First-principles data

| Formula | Symmetry | Functional | Volume [A^3/atom] |
|---|---|---|---|
| C18H17ClO2S | #2 | r²SCAN+rVV10 | 10 |
| TaCoB2 | Pnma | r²SCAN | 9 |